ordered Hg0.25Cd0.75Te in P-4m2 | DFT (PBEsol) | mean atomic volume: 34 Å³/atom